Computed values

## hydroxylated α-Al$_2$O$_3$(0001) surface with 15.3 bridging OH groups per nm², C atom (bonded to 3 H and C; one of 8 alike) of intact adsorbed Hf(OiPr)4, at a coverage of 0.73/nm²
r2SCAN on r2SCAN+rVV10 geometries results
net Bader charge of the carbon atom in the ground state: 0.01 e
QTAIM charge of C in the presence of the core hole, including the hole's charge: -1.10 e
adsorbate Bader electron gain in the core-hole state (overstates charge transfer): 0.08
range of initial-state C 1s core-level shifts among like atoms (max − min): 0.29 eV

## amorphous SiO$_2$ with 4.1×10¹⁴ OH/cm², reaction O-H* + HfCp2Cl2 → O-Hf(C5H5)2Cl* + HCl (HfCp2Cl2 = dichlorobis(cyclopentadienyl)hafnium) at a full inhibitor layer of bis(dimethylamino)dimethylsilane (bound by SiMe2(NMe2)2 + H* → SiC4H12N* + C2H7N; 2.1 per nm²), surface cell area 1.45 nm²
rev-vdW-DF2//r2SCAN+rVV10 results
remark: not checked against measurements; an unconfirmed saddle; one patch of a glass that a learned potential made; the slab has a lower form
transition-state level, with the zero of energy at the separated reactants: 1.07 eV
barrier height measured from the adsorbed state: 1.88 eV
shift of the transition-state energy by the inhibitor, inhibited less uninhibited surface, each at its best site: 1.36 eV